First-principles data

formula	symmetry	system	theory	remark	result
C5FeO5	C2/c	at 2 GPa	N12-SX	-	calculated direct gap Eg,dir 4.777 eV
BaSrBi4O12	No. 12	under biaxial strain of -0.8% in the (001) plane	HSE06	-	calculated direct gap Eg,dir 2.775 eV
In6AlAs6P	No. 160	-	HSE06	-	calculated direct gap Eg,dir 0.755 eV
Pb3SnSe3Te	No. 38	under biaxial strain of -2% in the (001) plane	CAM-B3LYP	doubtful: the run may have ended in a false, metastable or unconverged electronic or spin state	calculated direct gap Eg,dir 0.786 eV
MgZrN2	P3m1	-	DD-RSH-CAM	-	calculated direct gap Eg,dir 4.527 eV
NaCu2VSe4	No. 111	-	PBE0	-	calculated direct gap Eg,dir 2.607 eV
Cd2HgZnS4	No. 6	-	HSE06@PBE	-	calculated direct gap Eg,dir 1.718 eV
RbLiTiF6	P312	-	HSE06	-	calculated direct gap Eg,dir 7.296 eV
Cu4ZrSnS6	No. 8	-	HSE06	-	calculated direct gap Eg,dir 1.051 eV
monoclinic benzene (C6H6)	P21/c	-	r²SCAN+D3(BJ)	-	calculated direct gap Eg,dir 4.617 eV
CsNa2NbSe4	No. 121	-	PBEsol	-	calculated direct gap Eg,dir 1.652 eV
BiAs3Se6	No. 11	under biaxial strain of +1.5% in the (001) plane	HSE06	-	calculated direct gap Eg,dir 1.227 eV
thiocarbamide (CH4N2S)	No. 113	-	HSE06+D3	-	calculated direct gap Eg,dir 5.190 eV; harmonic mean of the directional hole effective masses 2.289 m_0
In2ZrCl6	R-3	-	HSE06	-	calculated direct gap Eg,dir 3.682 eV
SeO3	P-421c	-	evGW0@r²SCAN	-	calculated direct gap Eg,dir 5.940 eV
arsenic monoselenide (AsSe)	No. 14	-	HSE06+D3(BJ)	-	calculated direct gap Eg,dir 2.165 eV